{"compound": "solid Sr(C9H10BN6)2 (C9H10BN6 has SMILES c1cnn([BH-](n2cccn2)n2cccn2)c1)", "system": "P21/c molecular crystal with 4 formula units in the primitive unit cell", "method": "rev-vdW-DF2", "remark": "this method missed its lab check on differences between like compounds; this functional's sublimation energies depend on the pseudopotentials", "ΔH_sub(298 K) [kJ/mol]": 155.3}
{"compound": "formation of gas-phase VF5 from crystalline VF5", "system": "chain structure, space group Pnma, 8 formula units per primitive cell", "method": "rev-vdW-DF2", "remark": "this method missed its lab check on differences between like compounds; this functional's sublimation energies depend on the pseudopotentials", "ΔH_sub(298 K) [kJ/mol]": 36.1}
{"compound": "solid Mn(C14H23)2 (C14H23 has SMILES CC(C)c1cc(C(C)C)c(C(C)C)[cH-]1)", "system": "crystalline molecular solid, P-1 symmetry, primitive-cell Z = 1", "method": "rev-vdW-DF2", "remark": "this method missed its lab check on differences between like compounds; this functional's sublimation energies depend on the pseudopotentials", "ΔH_sub(298 K) [kJ/mol]": 147.9}